DFT results

We ran r²SCAN with HSE06 band edges on La incorporated on the Ba sublattice (La_Ba) in Ba2Si3O8 (space group P2_1/c, monoclinic) (Wyck. 4e, frac. coords 0.08 0.23 0.11, defect's lowest-energy growth limit) (remark: further charges may be stable) and found that its defect formation energy at the valence band maximum (q = +1) is -3.62 eV.
We ran r²SCAN with HSE06 band edges on V on Pd's site in Na2PdO2 (space group Immm) (in the growth that favours it most) and found that its defect formation energy at the valence band maximum (q = -1) is 7.35 eV.
We ran r²SCAN with HSE06 band edges on Ni incorporated on the Sr sublattice (Ni_Sr) in SrSeO3 (space group P2_1/m, monoclinic) (at the defect's most favorable μ limit) and found that its defect formation energy at the valence band maximum (q = +2) is 1.04 eV and its defect formation energy at the valence band maximum (q = +1) is 0.78 eV.
We ran r²SCAN with HSE06 band edges on Nb incorporated on the Ti sublattice (Nb_Ti) in hexagonal BaTiO3 (space group P6_3/mmc, hexagonal) (Wyckoff site 2a, (x, y, z) = (0, 0, 0), atomic chemical potentials minimizing the defect formation energy) (remark: further charges may be stable; The perfect crystal gains by a distortion that a defect or a carrier set off in another calculation, so it is probably unstable at 0 K, and these numbers are for the undistorted form) and found that its defect formation energy at the valence band maximum (q = +1) is -2.98 eV.